Computed values

formula, symmetry, system, method, remark, result
Ba2SrMgS4, P2/m, -, LDA, -, mh* (harmonic average over directions) 0.461 m0
HgPb3STe3, R3m, -, r2SCAN, doubtful: the gap is so narrow that the bands may be inverted, mh* (harmonic average over directions) 0.757 m0
Mg8S3Se4Te, P4/mmm, -, PBEsol, -, mh* (harmonic average over directions) 0.463 m0
TiZrO4, Pmmm, uniaxially strained by +1.2% along [010], PBEsol, -, "mh* (harmonic average over directions) 2.409 m0; strain energy Es 1.788 meV/atom; σ (uniaxial, tension positive) 4.453 GPa"
ScSiGeTaO8, I-4m2, (001)-plane biaxial strain: +2.4%, PBEsol, -, mh* (harmonic average over directions) 2.443 m0; strain energy Es 13.09 meV/atom; mean in-plane stress (negative in compression) 8.028 GPa
TlC4O2F2, P-1, uniaxially strained by -1.5% along [010], PBEsol, doubtful, mh* (harmonic average over directions) 2.848 m0
PbHfO3, Amm2, on the lattice of PbTiO3, r2SCAN, -, mh* (harmonic average over directions) 0.461 m0
Y3O4Br, P4/mmm, -, PBEsol, doubtful, mh* (harmonic average over directions) 1.130 m0
CdAlNO, Pmc21, on the lattice of ZnAlNO, LDA, doubtful, mh* (harmonic average over directions) 0.926 m0
InLaRb2Te4, P2/m, -, MS1, -, mh* (harmonic average over directions) 0.430 m0
B4P3As, R3m, -, LDA, -, mh* (harmonic average over directions) 0.282 m0
Mn2P2O7, P21/c, -, MS1, -, mh* (harmonic average over directions) 1.626 m0; largest atomic spin magnetic moment 4.605 μ_B
K2LiAs, Cmcm, -, PBEsol, -, mh* (harmonic average over directions) 2.109 m0; Hill shear modulus 9.76 GPa; polycrystalline Young's modulus (Hill) 24.74 GPa; isotropic Poisson ratio (VRH) 0.268; polycrystalline longitudinal elastic wave velocity vl 3.712 km/s
CClN, Pmmn, at 1.5 GPa, PBEsol+D3(BJ), doubtful, mh* (harmonic average over directions) 2.184 m0
KNaTl2Cl8, I-4, -, r2SCAN, doubtful, mh* (harmonic average over directions) 2.799 m0
Ag2CaS2, P-3m1, at 10 GPa, r2SCAN, -, mh* (harmonic average over directions) 0.491 m0; optical transition energy (median) 5.881 eV
AuInGeSe2S2, C2, -, r2SCAN, doubtful, mh* (harmonic average over directions) 1.261 m0
KNaSe, Cmme, -, PBEsol, -, mh* (harmonic average over directions) 0.657 m0
HfPbS3, R3c, (0001)-plane biaxial strain: -0.8%, LDA, -, mh* (harmonic average over directions) 0.587 m0
PbIn2Cl2Br2, C2/m, (001)-plane biaxial strain: -2.4%, rVV10, -, mh* (harmonic average over directions) 0.716 m0; strain energy Es 1.694 meV/atom; mean in-plane stress (negative in compression) -0.333 GPa
Al2GaIn3As6, C222, -, AM05, -, mh* (harmonic average over directions) 0.092 m0
high-pressure clinoenstatite (MgSiO3), -, +5.4% shear deformation between [001] and [010], TASK, doubtful, mh* (harmonic average over directions) 2.915 m0
corundum-type In2O3, -, uniaxially strained by -1.5% along [1-100], PBEsol, doubtful, mh* (harmonic average over directions) 1.535 m0
Ca3SeO6, R-3, -, PBEsol, -, mh* (harmonic average over directions) 2.243 m0; Hill shear modulus 56.92 GPa; polycrystalline Young's modulus (Hill) 147.5 GPa; C11 223.3 GPa; C12 84.46 GPa
OsSbP, Pmn21, -, r2SCAN, -, mh* (harmonic average over directions) 0.847 m0; Hill shear modulus 122.7 GPa; polycrystalline Young's modulus (Hill) 298.0 GPa; isotropic Poisson ratio (VRH) 0.215; polycrystalline longitudinal elastic wave velocity vl 5.671 km/s
Sr5N2Se2, C2/m, at 2 GPa, r2SCAN, -, mh* (harmonic average over directions) 1.404 m0
SnAg2Cl6, R-3, (0001)-plane biaxial strain: -1%, rev-vdW-DF2, doubtful, mh* (harmonic average over directions) 1.928 m0
CSe2, P42/mnm, -, r2SCAN+rVV10, doubtful, mh* (harmonic average over directions) 1.032 m0
RbCsF4, I4_1/amd, -, PBEsol, doubtful, mh* (harmonic average over directions) 0.893 m0
SF6, Im-3m, at 6 GPa, HSE06+D3, doubtful, mh* (harmonic average over directions) 4.812 m0
C3H6CrN2O6, P21/m, -2.25% biaxial strain in the (001) plane, r2SCAN, doubtful, mh* (harmonic average over directions) 4.596 m0
Be3Hg2Se3Te2, Cm, uniaxially strained by +1% along [010], r2SCAN, -, "mh* (harmonic average over directions) 0.414 m0; strain energy Es 0.513 meV/atom; σ (uniaxial, tension positive) 0.706 GPa"